DFT results

| Compound | Space group | System | Functional | Remark | Formation energy [eV] |
|---|---|---|---|---|---|
| rhodium indium sulfide (RhIn₂S₄) | Imma, no. 74 | neutral In-site vacancy (V_In) (4-fold site), relative to the pure elements, supercell of 28 atoms | HSE06 | doubtful: it includes the strain energy of another functional's geometry | 0.1 |
| Sn₄AsTe₂S | P2/m, no. 10 | neutral Sn-site vacancy (V_Sn) (next to 1 As, 2 S and 3 Te), relative to the pure elements, supercell of 32 atoms | HSE06 | doubtful: it includes the strain energy of another functional's geometry | 0.5 |
| barium niobium arsenide (BaNbAs) | P4/nmm, no. 129 | neutral As-site vacancy (V_As), relative to the pure elements, supercell of 48 atoms | PET-OMat-S (machine-learned potential) | - | 4.0 |
| CdZn3S2Te2 | P3m1 | neutral Zn vacancy (next to 4 Te), 32-atom cell, from the pure elements | r²SCAN | doubtful | 2.2 |
| Rb2WClBr5 | I4mm | neutral Br vacancy (site 1 of 2), 36-atom cell, from the pure elements | rMS-RPBEl | doubtful: it includes the strain energy of another functional's geometry | 2.1 |
| TaAs2 | C2/m | neutral P interstitial, 36-atom cell, As-rich | HSE06 | doubtful: it includes the strain energy of another functional's geometry | 4.7 |
| Au4AlP10 | R3m | neutral P vacancy (site 3 of 4), 30-atom cell, from the pure elements | PET-OMAD-S (machine-learned potential) | - | 1.5 |
| Sr2AuSb | Fm-3m | neutral Sr vacancy, 32-atom cell, from the pure elements | SevenNet-l3i5 (machine-learned potential) | - | 2.3 |